Calculated properties

At the ωB97X-D3(BJ) level, gaseous MoO2(NH2)(iPr-amd)⁻ (doublet, anion of: amido(N,N'-diisopropylacetamidinato)dioxomolybdenum) shows a Hirshfeld ρ_spin(NH2) of 0.06 and a Hirshfeld spin population on the N,N'-diisopropylacetamidinato ligand of 0.09.